## Ag at the Ir(111)/α-quartz SiO2(0001) coincidence interface with O-terminated SiO2, one solute atom per 0.83 nm², matched at 13:4 surface cells, rotated by 13.9°, SiO2 strained by -0.4% and -0.4%
PBEsol results
remark: not checked against measurements; an idealized interface, with no sites tried inside the SiO2; the partner has distorted
lowest segregation energy, referenced to a substitutional site in bulk Ir (negative values favour segregation): -1.63 eV

## amorphous Ga2O3, O atom (bonded to 3 Ga; 3.62 Å from the defect) at interstitial H (charge -1; as a hydroxyl; nearest metals Ga at 2.4 Å, Ga at 2.5 Å, Ga at 2.7 Å, Ga at 3.3 Å and Ga at 3.3 Å)
HSE06 on r2SCAN geometries results
remark: such values missed their lab check; a learned potential made the glass; metals trap two of the electrons; includes a lasting rearrangement of the glass
oxygen-17 quadrupolar coupling C_Q: 6.80 MHz

## gas-phase oxidative addition of CH4 to IrCl(CO)3 to form IrH(CH3)Cl(CO)3
CCSD(T)//ωB97X-D3(BJ) results
remark: the same calculation in ωB97M-V missed its lab check on activation energies; its basis overbinds saddles with such heavy atoms, so the barrier is probably too low
enthalpic barrier at 298 K from infinitely separated reactants along the singlet reaction path: 141.1 kJ mol⁻¹

## a-InZnO (In:Zn = 1:1), Zn atom (bonded to 4 O; 2.97 Å from the defect) at an O vacancy (charge +2; the missing O was bonded to 2 In and 2 Zn; nearest metals In at 2.4 Å, In at 2.7 Å, Zn at 2.7 Å, Zn at 2.7 Å and Zn at 2.7 Å)
LAK on r2SCAN geometries results
remark: such values missed their lab check; a learned potential made the glass
⁶⁷Zn quadrupolar coupling constant C_Q: 23.5 MHz

## bare Ir(111), ordered monolayer of the carboxylic acid C13H10O2 (R-COOH → RCOO* + ½ H2, R = biphenyl-4-yl), 5.24 molecules per nm², 2 per cell
rev-vdW-DF2 results
remark: this kind of calculation missed its lab check; such tilts were far too large
average tail tilt angle from the surface normal: 6 degrees

## RuTi [Pm-3m], interstitial F, most stable site, F next to 2 Ru and 4 Ti, F taken from F2 gas
r2SCAN results
remark: not checked against measurements
dissolution energy neglecting zero-point vibrations: 0.62 eV
dissolution energy including zero-point vibrational energy: 0.64 eV

## β-Si3N4(0001) with 6.0 NH2 and 6.0 NH per nm², band of the rock of CH3 bonded to C (mixed with the skeletal bend at Mo bonded to four N; the 4th highest in wavenumber of 4 such; one mode per cell) at the reacting site after the step N-H* + Mo(NtBu)2(NMe2)2 → N-Mo(NtBu)2(NMe2)* + HNMe2, 1.5 nm² cell
PBEsol results
remark: not checked against measurements; the product may have lower forms; less sure, as it couples to atoms that were held; rough, from few k-points
IR intensity per cell summed over both in-plane directions: 1.0 km/mol

## diamond cubic Si [Fd-3m], Zn on Si's site next to interstitial O, net spin 1 μB at charge -1 and 0 μB at charge -2
DD-r2SCAN + one-dimensional multiphonon theory with HSE06 coupling results
remark: the pair isn't bound at some charges; one vibration describes it poorly; from an extrapolated curve; other routes probably dominate; such values missed their lab check badly, and real capture can be far faster
direct multiphonon hole capture cross-section at 300 K, charge state -2: 2.7e-24 cm²

## TiSi [Pnma], cleavage on the (010) plane, FeB-type structure, axes b < c < a, cut between atomic planes 1.82 Å apart, with Ti and Si outermost on both sides
PBEsol on rescaled r2SCAN geometries results
remark: not checked against measurements
relaxed work of separation W_sep in the 1×1 surface cell (both surfaces combined): 4.39 J m⁻²
sum of the unrelaxed surface energies of the two cleavage faces (γ1 + γ2): 4.73 J m⁻²
ideal cleavage strength (rigid separation, estimated at the opening where the r2SCAN stress peaks): 34.4 GPa

## N on O's site with added H near the interface of amorphous Al2O3 on β-Ga2O3(-201), 3.3 Å into the β-Ga2O3 from interface 1
HSE06 results
remark: one site in one model; the passivant doesn't stay bonded at the defect; this method missed its lab check
thermodynamic transition level ε(+3/+2) relative to the β-Ga2O3 VBM: 1.24 eV
thermodynamic transition level ε(+3/0) relative to the β-Ga2O3 VBM: 1.24 eV

## diamond (C), Mg–B complex (Mg_C–B_C), charge +1, C3v symmetry
r2SCAN results
average B–C bond length over 3 bonds to the defect B: 1.521 Å
net spin magnetic moment: 2 Bohr magnetons

## substitutional Ga on the Si site near the interface of Si3N4 on the polar faces of GaN, 2.6 Å into the amorphous Si3N4 from interface 1, the Ga face, (0001), of GaN against Si3N4, at a site bonded to 4 N
HSE06 results
remark: one site in one model; the glass itself may hold the carrier; the defect moves or rebonds away from this site; this method missed its lab check
trap energy ET − Ev in GaN band-edge reference, vertical transition 0 → -1: 1.76 eV
ionic relaxation energy in charge state -1 after a vertical transition from charge state 0: 0.94 eV
configuration-coordinate difference ΔQ between the 0 and -1 charge states: 2.1 amu^½ Å